Calculated properties

FeRh₂O₆ [P3̄1m] | r²SCAN+U | magnetization 0.25 T | spin polarization at the Fermi level 100 %
K2TiF5 [Pnma] | r²SCAN+U | magnetization 0.096 T
MnFePtAl [F4̄3m] | r²SCAN | magnetization 0.86 T | spin polarization at the Fermi level -24 %
Ni₄Cu₂Zn [C2/m] | r²SCAN | magnetization 0.21 T | spin polarization at the Fermi level -46 %
Li3Ni4FeO8 [P-1] | r²SCAN+U | magnetization 0.41 T
Mg30MnFeO32 [Pmmm] | r²SCAN+U | magnetization 0.019 T
Ti₄WAl₃ [P4/mmm] | r²SCAN | magnetization 0.050 T | spin polarization at the Fermi level 40 %
Ti₄VCo₅ [P4/mmm] | r²SCAN | magnetization 0.50 T | spin polarization at the Fermi level 67 %
Cs₃Sr₂NpO₆ [C2/m] | r²SCAN | magnetization 0.096 T
Pb₃VCl₈ [C222] | r²SCAN+U+rVV10 | magnetization 0.093 T
TiNb₃Mn₈ [Cm] | r²SCAN | magnetization 0.33 T | spin polarization at the Fermi level 28 %
FeCo₂ [P3̄m1] | r²SCAN | magnetization 2.30 T | spin polarization at the Fermi level -68 %
PbMn₅Br₁₂ [C2/m] | r²SCAN+U+rVV10 | magnetization 0.11 T
Ti₅VCo₄ [P4/mmm] | r²SCAN | magnetization 0.11 T | spin polarization at the Fermi level 46 %
Mn₂VO₄ [Cm] | r²SCAN+U | magnetization 0.89 T
SrNiRhSb₂ [P4/nmm] | r²SCAN | magnetization 0.039 T | spin polarization at the Fermi level 6 %
LaMn₂Ir₃ [P6/mmm] | r²SCAN | magnetization 0.77 T | spin polarization at the Fermi level 15 %
FePd12Ag3 [P4/mmm] | r²SCAN | magnetization 0.30 T | spin polarization at the Fermi level -41 %
V₃CrRh [C2/m] | r²SCAN | magnetization 0.11 T | spin polarization at the Fermi level -2 %
KVBrCl₄ [C2/m] | r²SCAN+U+rVV10 | magnetization 0.060 T
MnTi₂Te₆ [C2/m] | r²SCAN+rVV10 | magnetization 0.17 T | spin polarization at the Fermi level 51 %
Y₅Zn₂Te₂ [Cmce] | r²SCAN+rVV10 | magnetization 0.045 T | spin polarization at the Fermi level 60 %
Cs₂EuP₄O₁₂ [I4̄] | r²SCAN | magnetization 0.25 T
ScMgB [R-3m] | r²SCAN | magnetization 0.085 T | spin polarization at the Fermi level 3 %